crystal  space group  method  remark  result
Fm-3m Pd(110) on Cmcm ZrTe5(010)  -  r²SCAN+rVV10  -  interface separation energy 1.94 J m⁻²; smallest cross-interface atomic separation 2.55 Å; work function difference (Pd minus ZrTe5) 0.261 eV
C2/m CuAl(10-1) on C2/c Y2SiO5(11-1)  -  r²SCAN+rVV10 with HSE06 band edges  this method failed a lab check: a barrier's change between two metals on one substrate  n-type Schottky barrier 1.49 eV; p-type Schottky barrier 5.07 eV
1L-HfSe3/1L-MoS2  -  r²SCAN+rVV10  -  binding energy per unit area 17.3 meV Å⁻²; van der Waals gap 3.48 Å; interface dipole energy -0.0986 eV
CaNb2O6(010)/CaF2(110) interface, fit 2  -  r²SCAN+rVV10  -  interface separation energy 0.970 J m⁻²; smallest cross-interface atomic separation 2.08 Å; interface dipole potential 2.47 eV
Au(001)/ZrO2(100) (polar orthorhombic hafnia type) interface  -  r²SCAN+rVV10  this method failed a lab check: a work of adhesion's change between two substrates  work of interfacial separation per unit area 0.660 J m⁻²; effective work of adhesion min(W_sep, 2γ_metal) 0.664 J m⁻²; Young–Dupré contact angle 122 degrees
ZrSiS(001)/GeAsSe(001) interface, fit 2  -  r²SCAN+rVV10  -  smallest cross-interface atomic separation 3.59 Å; interface dipole potential 0.0204 eV
RuAl(110)/rock salt-type MgO(110) interface  -  r²SCAN+rVV10  this method failed a lab check: a work of adhesion's change between two substrates  work of interfacial separation per unit area 2.23 J m⁻²; effective work of adhesion min(W_sep, 2γ_metal) 2.23 J m⁻²; Young–Dupré contact angle 100 degrees
LuNi2B2C  I4/mmm  DFT-r2SCAN  -  compression modulus 204 GPa